According to DFT-PBEsol, chalcopyrite zinc germanium arsenide (-0.5% biaxial strain in the (110) plane) has a lattice constant a of 5.657 Å, a lattice constant c of 11.14 Å, a density of 5.365 g/cm³, a mean distance to the nearest neighbour of 2.432 Å, a shortest distance from As to its first shell of neighbours of 2.430 Å and a longest distance from As to its first shell of neighbours of 2.443 Å. Experiment gives unstrained ZnGeAs2 (chalcopyrite, I-42d) a = 5.672, c = 11.153 Å (298 K) and a density of 5.32 g/cm³.
At the DFT-PBEsol level, MoGeSi [P4/mmm] (+0.75% biaxial strain in the (001) plane) shows a volume of 14 Å³ per atom.
At the DFT-PBEsol level, Hf2ZrTaO8 [Amm2] (-3% uniaxial strain along [010]) shows a volume of 11 Å³ per atom.
According to DFT-PBE, rhombohedral LuAl3O6 [R3, #146] (+1.6% uniaxial strain along [1-100], other dimensions held) has an energy relative to the unstrained cell of 2.797 meV/atom and a uniaxial stress, positive in tension of 5.579 GPa.
According to DFT-PBE, cubic Sr2HfPbO6 [Fm-3m, #225] has a formation energy of -2.4 eV per atom.
According to PET-OMat-S (machine-learned potential), monoclinic Ru3Ir2Co [C2/m, #12] (+0.5% biaxial strain in the (100) plane) has an energy relative to the unstrained cell of 1.287 meV/atom and a mean in-plane stress, positive in tension of 2.975 GPa.
At the DFT-PBE level, orthorhombic TaMo2 [Fmmm, #69] shows a volume of 17 Å³ per atom.
At the DFT-PBE level, monoclinic ScNbMo2 [P2/m, #10] shows a density of states within about 0.2 eV of the Fermi level of 0.986 states/eV per atom and a mean Fermi velocity of 4.080 10⁵ m/s.
At the DFT-HSE06 level, an isolated sheet of GeScSbTe4 (remark: doubtful) shows an ionization potential of 6.1 eV.
According to DFT-PBEsol, CdZnS2 [R3m] has a calculated band gap of 1.3 eV.
According to HSE06@PBE, rhombohedral LiAsF6 (lithium hexafluoroarsenate) [R-3, #148] (+3% biaxial strain in the (10-10) plane, other dimensions held) has a calculated smallest direct gap of 7.305 eV.
At the DFT-HSE06 level, tetragonal PbMnSe2 [I41/amd, #141] (on the lattice of CaMnSe2) shows a largest spin moment on one atom of 4.462 μB.
According to PET-OMAD-S (machine-learned potential), orthorhombic Au3Ag3Sn2 [Pmm2, #25] (+0.8% uniaxial strain along [010]) has an energy relative to the unstrained cell of 0.244 meV/atom and a uniaxial stress, positive in tension of 0.493 GPa.
At the DFT-PBE level, tetragonal Sr2AgGaO4 [P4/mmm, #123] (on the lattice of Sr2AgInO4) shows a mean distance to the nearest neighbour of 2.231 Å and a mean distance from the Ga site to its 6 nearest neighbours of 2.098 Å.
At the DFT-PBE level, hexagonal gallium nitride (+1% uniaxial strain along [1-100]) shows an energy relative to the unstrained cell of 0.970 meV/atom and a uniaxial stress, positive in tension of 2.752 GPa.
At the rigid-ion Morse (force field) level, anatase-type zirconia [I41/amd, #141] shows a shear modulus (Hill average) of 69.05 GPa, a Young's modulus (Hill average) of 185.9 GPa, an energy relative to the rutile structure of 114.7 meV/atom, a Poisson's ratio (Hill average) of 0.346, a longitudinal speed of sound in a polycrystal of 7.827 km/s and a transverse speed of sound in a polycrystal of 3.798 km/s. As measured, ZrO2 (phase not stated) has a shear modulus of 95 GPa (ceramic, 298 K, dense, CaO-stabilised), a Young's modulus of 200 GPa, a Poisson's ratio of 0.3 (engineering ceramic), a longitudinal speed of sound of 7020 m/s (ceramic, sample density 5.70 g/cm3) and a transverse speed of sound of 3660 m/s (ceramic, sample density 5.70 g/cm3).